Computed values

## Ta2C, (10-10) film, ≈8-Å-thick layer
DFT (r2SCAN) results
theoretical bandgap: 0.0 eV

## LaYO3 (P3m1, #156), point defect Ti_Y, 25% Ti doping, -1.2% biaxial strain in the (0001) plane
hybrid DFT (HSE06) results
theoretical largest spacing between adjacent energy levels near the Fermi level: 3.248 eV
theoretical energy of the lowest unoccupied state relative to the highest occupied state: 1.314 eV
M_tot per cell: 1 Bohr magnetons
maximum site-projected spin moment: 0.544 Bohr magnetons

## Si2N2O (Cmc21), B substituting for Si, 1 in 12
PW91 results
remark: doubtful: it includes the strain energy of another functional's geometry
substitution energy: 2.5 eV

## NiAl (C2/m, #12), (100) facet, 16.0-Å-thick slab
DFT (PBEsol) results
DOS near E_F (about ±0.2 eV): 0.571 states/eV per atom

## rock-salt ZrC, point defect Ta_Zr, 12.5% Ta substitution
WC results
DOS near E_F (about ±0.4 eV): 0.182 states/eV per atom

## Pt2Mo-type VNi2, (100) facet, 5.0-Å-thick slab
DFT (r2SCAN) results
avg. NN distance r_NN: 2.392 angstrom
slab thickness d between the centres of the outermost atoms: 3.554 angstrom
minimum nearest-neighbour distance: 2.359 angstrom

## Ta2W2Mo (Fmm2)
DFT (PBEsol) results
mean atomic volume: 16 A^3/atom

## CdZn2O3 (Imm2, #44), (010) facet, 5.1-Å-thick slab
DFT (PBE) results
γ_surf: 0.8 J/m^2

## MgZnTi2O6 (R3, #146)
vdW-DF-cx results
remark: doubtful: it includes the strain energy of another functional's geometry
alloy formation enthalpy from the R-3 parent compounds ZnTiO3 and MgTiO3: -2.573 meV atom⁻¹

## ZrTiSi2 (Pmc21), (010) surface, 15.4 Å film
DFT (PBE) results
remark: doubtful: it includes the strain energy of another functional's geometry
γ_surf: 2.2 J/m^2

## Sc3AlN4 (R-3m), (11-20) surface, 7.8 Å film
HSEsol results
remark: doubtful: the step to a band edge, which was taken from another method's bands, may not hold here
theoretical bandgap: 1.2 eV

## In3Se2S, sheet
PBEsol+D3(BJ) results
remark: doubtful: it includes the strain energy of another functional's geometry
heat of formation: -0.4 eV atom⁻¹